DFT results

| Compound | Symmetry | Method | Result |
|---|---|---|---|
| Ag2GaAl2 | P-3m1 | DFT-LDA | average DOS within approximately ±0.2 eV of the Fermi level 0.343 states/eV per atom |
| WVC2 | #166 | DFT-LDA | average DOS within approximately ±0.2 eV of the Fermi level 0.535 states/eV per atom; mean Fermi velocity ⟨vF⟩ 5.591 10⁵ m/s |
| RuRh3 | #65 | TPSS | average DOS within approximately ±0.2 eV of the Fermi level 1.215 states/eV per atom; mean Fermi velocity ⟨vF⟩ 4.900 10⁵ m/s |
| Sb3AlN3P | #156 | HSE06 hybrid DFT | average DOS within approximately ±0.2 eV of the Fermi level 0.075 states/eV per atom |